Task: estimate the optB88-vdW//r2SCAN+rVV10 result for the reaction RuO2(μ-O)2* + H2 → (RuO2(μ-O)2·H2)* (with its H-H bond parted) on amorphous Si3N4 with 4.3 NH2 and 4.3 NH per nm², carrying the product of RuO4 → RuO4* (with new covalent bonds) (1.16 nm² supercell) (remark: not checked against measurements; its edge-sharing tetrahedra may be unusually reactive; one patch of a glass that a learned potential made; the precursor's own reaction is doubtful; the slab has a lower form).
Answer: reaction energy from the separated reactants to the adsorbed products -1.95 eV

Q: What does r2SCAN+rVV10//rev-vdW-DF2 give for the reaction Ru(hfac)2(CO)2* + O* → Ru(hfac)(CO)2* + CF3C(O)2CHC(CF3)O* on Ru(0001) (hfac: hexafluoroacetylacetonate) (remark: this method puts whole depositions too far uphill)?
A: The ΔE_rxn (species adsorbed separately) is -0.38 eV.